Computed values

Q: What does DFT-PBEsol give for Na4SSe [P4/mmm, #123] (+2% biaxial strain in the (001) plane, other dimensions held) (remark: doubtful)?
A: The min. optical phonon freq. at Γ (imag. as negative) is 115.5 cm^-1.

Q: What does DFT (LDA) give for BiBrSn [P3m1, #156]?
A: The min. optical phonon freq. at Γ (imag. as negative) is 51.15 cm^-1.

Task: estimate the PET-OMat-S (machine-learned potential) result for Ba2FeNbO6 [P4/mmm, #123].
Answer: min. optical phonon freq. at Γ (imag. as negative) -107.3 cm^-1

Q: What does r2SCAN+D3(BJ) give for In4SSe3 [P3m1, #156]?
A: The min. optical phonon freq. at Γ (imag. as negative) is 20.12 cm^-1.